Simulation summary

Crystal, Symmetry, Theory, B0 [GPa]
Cu8As, I4/mmm, r²SCAN+rVV10, 158
Zn2GaO2N, Cmc21, r²SCAN, 160
elpasolite Cs2NaBiCl6, -, r²SCAN+rVV10, 24
BaSb2O6, Cmcm, r²SCAN, 133
Ag2ZnSiSe4, Pc, r²SCAN, 56
Nb6PtGe, Pm-3, r²SCAN+rVV10, 203
Ni2Co3O8, C2/m, r²SCAN, 183
A15 Zr3Au, Pm-3n, r²SCAN, 124
CdZn4O5, Cmc21, r²SCAN, 140
Fe3Co2, I4/mmm, r²SCAN, 196
Ba2UN3, Cmme, r²SCAN, 57
CaTi3Bi4, Fmmm, r²SCAN, 61
CoNbO4, I41md, r²SCAN+rVV10, 245
YMgAu, P-62m, r²SCAN, 77
Cs2Na2B10O17, C2/c, r²SCAN, 37
CeOs2Si2, I4/mmm, PBEsol, 181
Ho5NiPb3, P63/mcm, r²SCAN, 65
melilite-type Ca2CoSi2O7, -, r²SCAN+U, 97
CaHf(BO3)2, R-3, r²SCAN, 125
Mn3TeO6, R-3, r²SCAN, 133
kutnohorite CaMn(CO3)2, -, r²SCAN+U, 96
Ta2GaSb3, P-4m2, r²SCAN, 127
NiAsO3, P-31m, r²SCAN+U, 103
BiRhS, P213, r²SCAN, 119
Mo7Tc, Im-3m, r²SCAN, 278
Ca3N, P63/mcm, PBEsol, 27
Ti3Ni2In, P4/mmm, r²SCAN, 131
SrCu5P2, Immm, r²SCAN, 105
α-GaAsO4, -, r²SCAN, 36
CrB-type NbB, -, PBEsol, 279
LaNi2GeSb, P4/nmm, r²SCAN+rVV10, 118
antiperovskite Mn3PdN, Pm-3m, r²SCAN, 135